Simulation summary

TiNiAl (P-62m) was studied in DFT (r2SCAN), where its 450 nm reflectance equals 54 %, its 550 nm reflectance equals 58 %, its 633 nm reflectance equals 59 % and its 650 nm reflectance equals 59 %.

Within r2SCAN+rVV10, AlNb4Te4Se4 (F-43m) is found to have a Te 5p-band center vs. VBM (occupied states) of -2.68 eV, an occupation n_4p per Se atom of 4.3 and a Se 4p-band center vs. VBM (occupied states) of -3.25 eV.

Ti4NbAl (Cmcm) was studied in DFT (r2SCAN), where its volume per atom equals 17 Å3/atom.

Within DFT (r2SCAN), Lu2Zn17 (R-3m) is found to have a λ at the reflectance dip of 580 nm and a reflectance at the local minimum of the reflection spectrum of 59 %.

Bi3HfNbO9 (P21) was studied in DFT (r2SCAN), where its distance to the convex hull equals 2 meV/atom, its E_coh equals 5.49 eV per atom, its theoretical density equals 8.73 g/cm^3 and its ΔHf (incl. SOC) equals -2.160 eV per atom.

Within DFT (r2SCAN), Sr2MgGa3 (Fmmm) is found to have an ε1 at 633 nm of -5.3 and an Im(ε) at 633 nm of 19.

Within r2SCAN+rVV10, Tl2DyBiS4 (P2/m) is found to have a density-of-states mass of conduction electrons of 0.30 m₀, an effective DOS Nc (T = 300 K) of 4.2e+18 cm^-3, a splitting between the lowest and second-lowest conduction bands of 0.41 eV, an effective hole mass of 0.46 m₀, a density of states effective mass of holes of 0.47 m₀ and an effective DOS Nv (T = 300 K) of 8.1e+18 cm^-3.

Within r2SCAN + spin-orbit coupling, VS2 (R3m) is found to have a magnetocrystalline anisotropy constant of -0.40 MJ/m³ and an E_MCA of -0.13 meV per magnetic atom.

Within DFT (r2SCAN), Sr2Au4InAl3 (P-4m2) is found to have an ε2 at 0.5 eV excluding the intraband (Drude) term of 113, an ε2 at 0.75 eV excluding the intraband (Drude) term of 56, an ε2 at 1 eV excluding the intraband (Drude) term of 34, an ε2 at 1.25 eV excluding the intraband (Drude) term of 26, an ε2 at 1.5 eV excluding the intraband (Drude) term of 23 and an ε2 at 2 eV excluding the intraband (Drude) term of 19.

Within hybrid DFT (HSE06), Ag2CoBr4 (I-42m) is found to have a calculated electronic band gap of 3.2 eV.

Within DFT (r2SCAN), NaCaMnH6 (F-43m) is found to have a volume per atom of 10 Å3/atom.

Within DFT (r2SCAN), Fe2TaGa (Fm-3m) is found to have a stiffness matrix element C11 of 251 GPa, a stiffness matrix element C12 of 115 GPa and a stiffness matrix element C44 of 127 GPa.

Within r2SCAN+U+rVV10, FeTe3O7Cl (P21/c) is found to have a shortest Fe–O bond length of 1.86 Å, a shortest Te–O bond length of 1.87 Å and a shortest Te–Cl bond length of 3.04 Å.

Cu3WO6 (Pa-3) was studied in r2SCAN+U, where its zz component of the Cu electric-field-gradient tensor in its principal axis system equals 14.7 ×10²¹ V/m², its EFG asymmetry (Cu) equals 0.89, its magnitude of e²qQ/h at the Cu site equals 78.0 MHz, its highest Cu NQR frequency equals 43.8 MHz, its zz component of the W electric-field-gradient tensor in its principal axis system equals 16.8 ×10²¹ V/m² and its EFG asymmetry (W) equals 0.00.

ZnGa6Sn2 (C2/m) was studied in DFT (r2SCAN), where its ε2 at 0.5 eV excluding the intraband (Drude) term equals 156, its ε2 at 0.75 eV excluding the intraband (Drude) term equals 95, its ε2 at 1 eV excluding the intraband (Drude) term equals 64, its ε2 at 1.25 eV excluding the intraband (Drude) term equals 52, its ε2 at 1.5 eV excluding the intraband (Drude) term equals 41 and its ε2 at 2 eV excluding the intraband (Drude) term equals 26.

Within DFT (r2SCAN), Hf6CoRu5 (Immm) is found to have a hafnium 5d density of states at the Fermi energy per eV per hafnium atom of 0.36, a cobalt 3d density of states at the Fermi energy per eV per cobalt atom of 0.31 and a ruthenium 4d density of states at the Fermi energy per eV per ruthenium atom of 0.18.